compound & system & functional & remark & N↑ − N↓ summed over all Au atoms [electrons] & N↑ − N↓ summed over all Sb atoms [electrons] & N↑ − N↓ summed over all Si atoms [electrons] \\
\hline
diamond cubic silicon & $\mathrm{Au_{Si}}$–$\mathrm{Sb_{Si}}$ center, defect charge 0, total spin 1, approximate point group C3v & HSE & the ground state is unsure & 0.37 & 0.01 & 1.62 \\